Computed values

Formula	Space group	Theory	Energy of mixing from WSeS and NbSeS in the C2/m structure [meV/atom]
Nb3W5Se8S8	P1	PBE+D3(BJ)	7.376